formula	space group	case	theory	remark	result
rhombohedral FrBe2BO3F2	No. 155	(0001) biaxial strain, ε = -2%	BEEF-vdW	-	strain energy 8.256 meV atom⁻¹; average in-plane stress (tensile positive) -4.346 GPa
monoclinic CsRbK2I4	No. 10	-	HSE06+BSE	-	refractive index n at 589 nm with electron-hole interaction 1.915
cubic SrInF6	No. 225	-	DFT (PBEsol)	without LO-TO splitting	top zone-centre optical mode 510 cm⁻¹
orthorhombic In4AlP4As	No. 44	+3% biaxial (010) strain at constant perpendicular cell length	PET-OMAD-S (machine-learned potential)	-	strain energy 20.08 meV atom⁻¹; average in-plane stress (tensile positive) 4.090 GPa